Calculated properties

Within DFT-r2SCAN, SnV16S24 (space group P-1) is found to have an energy relative to competing phases of 20 meV/atom.
ordered BeGeAs0.5P1.5 (space group Pc, #7) was studied in DFT-r2SCAN, where its energy relative to competing phases equals 16 meV/atom and its atomisation energy per atom equals 3.85 eV atom⁻¹.
BeZnSe2 (space group Pmn21, #31) was studied in r2SCAN+rVV10, where its energy relative to competing phases equals 34 meV/atom.
Within DFT-r2SCAN, GaSiAs (space group Imm2, #44) is found to have an energy relative to competing phases of 26 meV/atom.
Within DFT-r2SCAN, V7Al4O16 (space group R-3m, #166) is found to have an energy relative to competing phases of 43 meV/atom.
MoVC (space group Pca21, #29) was studied in DFT-r2SCAN, where its energy relative to competing phases equals 38 meV/atom and its total density of states (TDOS) at EF equals 0.52 per eV per atom.
TcIn22Sc8MgS48 (space group R3, #146) was studied in DFT-r2SCAN, where its energy relative to competing phases equals 56 meV/atom.
Nb13Hg3N12 (space group P-6m2, #187) was studied in DFT-r2SCAN, where its energy relative to competing phases equals 72 meV/atom and its total density of states (TDOS) at EF equals 0.23 per eV per atom.